r2SCAN gives an In atom (neighbours O at 2.07, 2.14, 2.16 and 2.33 Å; H at 1.81 Å; nearest metal Zn at 3.30 Å; 1.81 Å from the defect) at an O vacancy holding two H (charge +2; as one H on metal and a hydroxyl; the missing O was bonded to 3 In; nearest metals In at 1.9 Å, In at 2.2 Å, In at 2.7 Å, In at 3.1 Å and In at 3.3 Å) in In-Zn-O in the amorphous phase (In:Zn at. ratio 5:1) (remark: such values missed their lab check, which had only other elements; a learned potential made the glass) a quadrupole coupling constant C_Q of ¹¹⁵In of 155 MHz and a η (EFG) of 0.16. r2SCAN gives an In atom (bonded to 6 O; 3.80 Å from the defect) at interstitial H (charge -1; as a hydroxyl; nearest metals In at 2.1 Å, In at 2.4 Å, In at 2.4 Å, In at 2.7 Å and In at 2.8 Å) in amorphous In-Ga oxide (In:Ga = 2:1) (remark: such values missed their lab check, which had only other elements; a learned potential made the glass; the structure isn't a minimum in HSE06; it may ionize in a larger cell; metals trap two of the electrons, and in HSE06 such forms are almost never as stable as charge +1) a quadrupole coupling constant C_Q of ¹¹⁵In of 350 MHz and a η (EFG) of 0.53. LAK on r²SCAN geometries predicts that an In atom (with a share of the trapped electrons; neighbours O at 2.11, 2.21, 2.23, 2.37 and 2.38 Å; nearest metal In at 2.80 Å; 4.42 Å from the defect) at an O vacancy holding one H (charge -1; as H on metal; the missing O was bonded to 3 In and 1 Ga; nearest metals Ga at 2.0 Å, In at 2.3 Å, In at 2.3 Å, In at 2.4 Å and Ga at 2.8 Å) in amorphous In-Ga-Zn-O (In:Ga:Zn = 2:3:1) (remark: such values missed their lab check, which had only other elements; a learned potential made the glass; it may ionize in a larger cell; metals trap two of the electrons, and in HSE06 such forms are almost never as stable as charge +1; includes a lasting rearrangement of the glass) has a quadrupole coupling constant C_Q of ¹¹⁵In of -345 MHz and a η (EFG) of 0.26. HSE06 on r²SCAN geometries predicts that an In atom (bonded to 5 O; to 6 O without the defect; 2.41 Å from the defect) at an O vacancy holding one H (charge -1; as H on metal; the missing O was bonded to 1 In, 2 Ga and 1 Zn; nearest metals Ga at 1.5 Å, Zn at 1.7 Å, In at 2.4 Å, Ga at 2.5 Å and Ga at 2.9 Å) in InGaZnO4 (amorphous) (remark: such values missed their lab check, which had only other elements; a learned potential made the glass; it may ionize in a larger cell; metals trap two of the electrons, and in HSE06 such forms are almost never as stable as charge +1) has a quadrupole coupling constant C_Q of ¹¹⁵In of 279 MHz. r²SCAN with semicore states gives an In atom (bonded to 6 O at 2.10 to 2.40 Å) in amorphous In-Zn oxide (In:Zn = 2:1) (defect-free, quenched sample 5) (remark: such values missed their lab check, which had only other elements; a learned potential made the glass) a quadrupole coupling constant C_Q of ¹¹⁵In of 125 MHz. LAK on r²SCAN geometries gives an In atom (bonded to 5 O; 3.83 Å from the defect) at an O vacancy holding one H (charge -1; as H on metal; the missing O was bonded to 1 In, 1 Ga and 2 Zn; nearest metals Ga at 1.8 Å, Zn at 2.1 Å, In at 2.4 Å, Zn at 2.7 Å and Ga at 3.2 Å) in amorphous In-Ga-Zn-O (In:Ga:Zn = 3:2:1) (remark: such values missed their lab check, which had only other elements; a learned potential made the glass; it may ionize in a larger cell; metals trap two of the electrons, and in HSE06 such forms are almost never as stable as charge +1; the sign means little, as η is near 1) a quadrupole coupling constant C_Q of ¹¹⁵In of 266 MHz. r2SCAN predicts that an In atom (bonded to 5 O; to 6 O without the defect; 3.55 Å from the defect) at interstitial H (charge -1; as a hydroxyl; nearest metals Zn at 2.5 Å, In at 2.7 Å, Zn at 2.7 Å, Zn at 2.8 Å and In at 3.1 Å) in amorphous In-Ga-Zn oxide (In:Ga:Zn = 2:1:3) (remark: such values missed their lab check, which had only other elements; a learned potential made the glass; metals trap two of the electrons, and in HSE06 such forms are almost never as stable as charge +1; includes a lasting rearrangement of the glass; the sign means little, as η is near 1) has a quadrupole coupling constant C_Q of ¹¹⁵In of -222 MHz and a η (EFG) of 0.90. LAK on r²SCAN geometries predicts that an In atom (bonded to 6 O; 3.70 Å from the defect) at an O vacancy with one H 4.2 Å away (charge -1; as H on metal; the missing O was bonded to 1 In and 2 Ga; the metals nearest to the vacant site are Zn at 1.7 Å, In at 1.8 Å, In at 2.3 Å, In at 2.4 Å and Ga at 3.5 Å) in amorphous In-Ga-Zn-O (In:Ga:Zn = 4:1:1) (remark: such values missed their lab check, which had only other elements; a learned potential made the glass; metals trap two of the electrons, and in HSE06 such forms are almost never as stable as charge +1) has a quadrupole coupling constant C_Q of ¹¹⁵In of -158 MHz. HSE06 on r²SCAN geometries predicts that an In atom (bonded to 6 O; 2.90 Å from the defect) at an O vacancy holding two H (charge +2; as one H on metal and a hydroxyl; the missing O was bonded to 3 Ga; nearest metals Ga at 1.8 Å, Ga at 2.3 Å, Ga at 2.7 Å, Ga at 3.0 Å and Ga at 3.0 Å) in In-Ga-O in the amorphous phase (In:Ga at. ratio 1:2) (remark: such values missed their lab check, which had only other elements; a learned potential made the glass) has a quadrupole coupling constant C_Q of ¹¹⁵In of -242 MHz. r2SCAN predicts that an In atom (bonded to 5 O; to 6 O without the defect; 2.76 Å from the defect) at interstitial H (charge +1; as a hydroxyl; nearest metals In at 2.7 Å, In at 2.7 Å, In at 2.8 Å, In at 2.9 Å and In at 3.0 Å) in In-Ga-O in the amorphous phase (In:Ga at. ratio 3:1) (remark: such values missed their lab check, which had only other elements; a learned potential made the glass; includes a lasting rearrangement of the glass; the sign means little, as η is near 1) has a quadrupole coupling constant C_Q of ¹¹⁵In of 228 MHz and a η (EFG) of 0.99. LAK on r²SCAN geometries predicts that an In atom (bonded to 4 O and 1 H; to 5 O without the defect; 1.79 Å from the defect) at an O vacancy holding one H (charge +1; as H on metal; the missing O was bonded to 2 In and 2 Zn; nearest metals Zn at 1.5 Å, In at 2.2 Å, In at 2.3 Å, Zn at 2.3 Å and Zn at 3.4 Å) in amorphous In-Ga-Zn oxide (In:Ga:Zn = 3:1:1) (remark: such values missed their lab check, which had only other elements; a learned potential made the glass) has a quadrupole coupling constant C_Q of ¹¹⁵In of -319 MHz. HSE06 on r²SCAN geometries gives an In atom (bonded to 6 O; 3.92 Å from the defect) at two interstitial H from a split H2 (charge 0; as one H on metal and a hydroxyl; the metals nearest to either H are In at 1.8 Å, Ga at 2.3 Å, In at 2.7 Å, In at 2.7 Å and In at 2.8 Å) in In-Ga-O in the amorphous phase (In:Ga at. ratio 1:1) (remark: such values missed their lab check, which had only other elements; a learned potential made the glass) a quadrupole coupling constant C_Q of ¹¹⁵In of -488 MHz.